Calculated properties

We ran HSE on cubic FeMg6O8 (space group Fm-3m) and found that its theoretical energy gap is 3.39 eV.
We ran HSE on monoclinic Fe2Cs9O8 (space group C2/c) and found that its theoretical energy gap is 0.00 eV.
When monoclinic VLiNaBr6 (space group C2) is calculated with HSE, the theoretical energy gap is 1.47 eV.
When orthorhombic Pu2Rb2Br7 (space group Cmmm) is calculated with r2SCAN+rVV10, the theoretical energy gap is 0.00 eV.
When tetragonal PtN4H12Cl2 (space group I4/mmm) is calculated with r2SCAN+rVV10, the theoretical energy gap is 3.21 eV.
We ran r2SCAN+rVV10 on orthorhombic SnPbBrCl3 (space group Cmcm) and found that its theoretical energy gap is 2.51 eV.
We ran HSE on orthorhombic SnP2O6 (stannous metaphosphate) (space group Pbca) and found that its theoretical energy gap is 4.87 eV.
We ran HSE on cubic CrCsN2 (space group Fd-3m) and found that its theoretical energy gap is 0.00 eV.
We ran HSE on tetragonal CuNdOSe (space group P4/nmm) (remark: 4f levels left out) and found that its theoretical energy gap is 2.54 eV.
When rhombohedral Sn2AgTeS3 (space group R-3m) is calculated with HSE, the theoretical energy gap is 0.48 eV.
When hexagonal PtPd3 (space group P-6m2) is calculated with HSE, the theoretical energy gap is 0.00 eV.
We ran HSE on monoclinic VMgCsBr6 (space group C2) and found that its theoretical energy gap is 2.63 eV.
When tetragonal OsRb3H7 (space group P42/mnm) is calculated with r²SCAN, the theoretical energy gap is 1.98 eV.
We ran HSE on CuZnAuO4 (space group Imma) and found that its theoretical energy gap is 1.41 eV.
When triclinic C13H11CoNO6 (space group P-1) is calculated with HSE, the theoretical energy gap is 3.58 eV.
When monoclinic PdMnO4 (space group C2/m) is calculated with HSE, the theoretical energy gap is 2.77 eV.